Simulation summary

At the ωB97M-V//ωB97X-D3(BJ) level, gaseous TeOCl2 (name: dichlorooxotellurium) (remark: not checked against measurements) shows a vertical ionization energy of 10.58 eV, an adiabatic ionization energy (AIE) of 10.20 eV, a VEA of 0.98 eV and an E(neutral) − E(anion) at the anion's equilibrium geometry of 4.25 eV.
According to rev-vdW-DF2, a bilayer of α-In2Se3-type Ga2S3 (fourfold side down) in AbBcA CaAbC stacking (stacking notation starts at the bottom, capitals mark anions) (remark: not checked against measurements) has a valence band edge Ev relative to the vacuum above the top surface of -6.960 eV and a conduction band minimum relative to the top vacuum level of -6.640 eV.
According to LAK on r2SCAN geometries, an O atom (bonded to 4 In at 2.09 to 2.39 Å) in a-InGaZnO4 (cooling rate 3 K/ps) (melt-quench model no. 3, without defects) (remark: such values missed their lab check; a learned potential made the glass) has a C_Q(¹⁷O) of 2.21 MHz.
At the RPBE+D4 level, atomic aluminum at the coherent boundary between (111)-oriented Cu and two-layer h-BN (A = 0.66 nm² per solute, coincidence lattice of 1:1 surface meshes, azimuthal rotation 0°, BN strained by 0.7% and 0.7%) (remark: the same calculation in r2SCAN missed its lab check; an idealized interface, with no sites tried inside the BN; includes a transfer of charge that parted faces wouldn't have) shows a ΔW_sep per solute atom (Rice-Wang), solute on the BN fracture surface, negative for embrittlement of 3.81 eV.
According to LAK on r2SCAN geometries, an In atom (neighbours O at 2.09, 2.11, 2.16, 2.18 and 2.27 Å; nearest metal Ga at 2.97 Å; 3.97 Å from the defect) at an O vacancy holding one H (charge 0; as H on metal; the missing O was bonded to 1 In, 1 Ga and 1 Zn; nearest metals In at 2.0 Å, Zn at 2.1 Å, Ga at 2.5 Å, Ga at 3.2 Å and Zn at 3.5 Å) in amorphous In-Ga-Zn-O (In:Ga:Zn = 1:2:1) (remark: a learned potential made the glass; this form is never the stable one in HSE06) has an integrated s spin density within the atom's PAW sphere of -0.002 electrons, an atomic p spin population (PAW sphere) of -0.002 electrons and a d contribution to the atomic spin moment inside the PAW sphere of 0.000 electrons.
According to DD-r2SCAN, a missing oxygen atom adjacent to a phosphorus dopant on a silicon site in α-quartz SiO2 (P3221, #154) (net spin moment: 0 μB for charge +3, 1 μB for charge +2, metastable defect configuration for charge +2) (remark: it has rearranged away from the named sites; the pair isn't bound at some charges; an unsure charge correction) has a total mass-weighted distortion ΔQ (+3/+2) of 3.38 amu^½ Å and a max. atomic displacement, +3/+2 of 0.38 angstrom.
According to r2SCAN-D4//ωB97X-D3(BJ), the O-loss channel forming ReCl⁻ in DEA to gaseous ReOCl (remark: not checked against measurements; includes a large, rough spin-orbit shift) has an Eth (thermochemical, 0 K) of 5.54 eV.
According to LAK on r2SCAN geometries, an O atom (bonded to 3 Ga; 2.69 Å from the defect) at an O vacancy holding one H (charge +1; as H on metal; the missing O was bonded to 2 In and 1 Ga; nearest metals Ga at 1.9 Å, In at 2.2 Å, In at 2.4 Å, Ga at 3.0 Å and Ga at 3.4 Å) in amorphous In-Ga oxide (In:Ga = 1:2) (remark: such values missed their lab check; a learned potential made the glass) has a C_Q(¹⁷O) of 6.00 MHz.
At the DFT (r2SCAN) level, fcc Cu(111) with one substitutional Si atom per cell in its top layer (periodic surface cell of 89 Å²) (remark: not checked against measurements) shows a share of surface-reflected electrons that conserve k∥ of 0.55 and an electron interband reflection coefficient of 0.00.
According to transition-state theory on optB88-vdW//r2SCAN+rVV10, the reaction O-H* + HfI4 → O-HfI3* + HI on amorphous HfO2 film surface with an areal OH density of 6.7/nm² (10 Pa gas pressure, 1.19 nm² cell) (remark: not checked against measurements; one patch of a glass that a learned potential made; with estimated vibrations) has an Ea,des of the gaseous product at 250 °C (Arrhenius) of 0.55 eV and a decadic logarithm of the rate constant for release of the gaseous product from the surface in s⁻¹ at 250 °C of 10.2.
At the RPBE-D3//r2SCAN+rVV10 level, N2H4 on an unpassivated Si(100) wafer surface, p(2×2) with buckled dimers (coverage 0.85 per nm², reacted: split into 2 × NH2 (on Si), 1 N-N bond opened) (remark: the same calculation in r2SCAN+rVV10 missed its lab check; other products may be lower) shows an E_ads for reactive adsorption from the gas phase (negative if exothermic) of -3.98 eV.
According to rev-vdW-DF2//r2SCAN+rVV10, the reaction MoO2Cl2 → MoOCl2* + O* at a full inhibitor layer of pyridine (bound by pyridine → C5H4N* + ½ H2; 4.7 per nm²), less one molecule per cell, on bare W(110) surface (A = 1.48 nm² per cell) (remark: not checked against measurements; the inhibitors move aside, over an unknown barrier) has a ΔEr for forming the adsorbed products from the non-interacting reactants of -4.16 eV.
At the RPBE level, diffusion of the interstitial H along the Σ5 (310)[001] symmetric tilt grain boundary in rock-salt TiN (remark: not checked against measurements) shows an energy barrier to migration along [001] of 1.18 eV, an energy barrier to migration along [1-30] of 1.43 eV, a minimum migration barrier over directions, relative to the bulk value of 0.99 eV and a migration barrier in the easiest direction minus the bulk's, plus the segregation energy of -1.33 eV.
At the rev-vdW-DF2 level, CH3CH2CH2CH2* dissociation to CH3CH2CH2CH* + H* at the (111) surface of iridium shows a transition-state C–H bond length for the bond being broken of 1.49 angstrom, a modulus of the imaginary harmonic frequency of the transition structure on a rigid slab of 671 cm-1, a Bader charge on the adsorbate in the transition state (net) of -0.05 e and a ZPE correction to the forward barrier of -0.11 eV.
According to hybrid DFT (HSE06), a C dangling bond with three Si back bonds near the interface of SiO2 on 4H-SiC{0001} polar faces (0.8 Å into the 4H-SiC from interface 2, the C face, (000-1), of 4H-SiC against SiO2, total charge +1, reaction: C-H + H in a bond of the channel → bare C + H2) (remark: one path at one site in one model; an end point may not be fully relaxed; more than one step, with one saddle converged; the path dips below its start; this method missed its lab check) has a forward reaction barrier of 2.11 eV.
According to PBEsol ΔSCF on HSE06 geometries, an O atom (bonded to 3 Al at 1.76 to 1.85 Å; 6.7 Å into the amorphous Al2O3 from the interface) in a stack of Al2O3/Si(001) stack (remark: atoms' shifts narrowly missed their lab check; one small model of the interface) has an O 1s core-electron binding energy shift (ΔCEBE), with the a-Al2O3 interior average set to zero of 0.14 eV, an O 1s binding energy shift without final-state screening, measured from the average line inside the amorphous Al2O3 of -0.01 eV and a final-state term of ΔEB(O 1s) relative to the mean line inside the a-Al2O3 of 0.15 eV.